r²SCAN molecular dynamics run on ordered In0.5Ga0.5As, In PKA, near-[111] kick (about 3° off) in CuAu-ordered zinc blende, 144-atom cell, T = 0 K, struck atom bonded to 4 As, 2° from the nearest bond, line passing 0.1 Å from the As atom 2.6 Å ahead (remark: not checked against measurements; from the kinematics of one head-on collision with a free atom) finished: kinematic threshold energy Eth of incident Xe ions for any lasting lattice damage = 10.4 eV, electron beam energy threshold for any lasting displacement damage = 393 keV